formula	space group	case	theory	remark	result	lab value
In<sub>2</sub>S<sub>3</sub>	No. 167	-	PW91	doubtful: it includes the strain energy of another functional's geometry	formation energy -0.54 eV/atom	In2S3 (I41/amd): formation enthalpy -356 kJ/mol
tetragonal SiS<sub>2</sub>	No. 122	(110) surface, d<sub>slab</sub> = 9.5 Å	DFT-HSE06	-	calculated smallest direct gap 3.542 eV	-
Co2Ni3Cu	Cm	-	rSCAN	-	magnetic moment 0.95 μB/atom	-
orthorhombic tridymite (SiO<sub>2</sub>)	No. 20	(110) surface, d<sub>slab</sub> = 4.4 Å	PBEsol+D3	-	ionization potential 8.09 eV	SiO2 (amorphous): ionisation energy 9.4 eV
Ta<sub>2</sub>NbN<sub>3</sub>	No. 174	O at the N position (O<sub>N</sub>), 1 of 18 replaced	DFT-PBEsol	doubtful: it includes the strain energy of another functional's geometry	substitution energy -0.37 eV	-
Hf<sub>4</sub>Al<sub>2</sub>CN	No. 164	(11-20) surface, d<sub>slab</sub> = 4.8 Å	DFT-PBEsol	-	surface energy 2.37 J/m2	-
B2 MgAu	No. 221	-	DFT-r2SCAN	-	density of states within about 0.4 eV of the Fermi level 0.264 states/eV per atom	-
TiCrC2	R-3m	-	DFT-PBEsol	-	density of states within about 0.4 eV of the Fermi level 0.582 states/eV per atom	-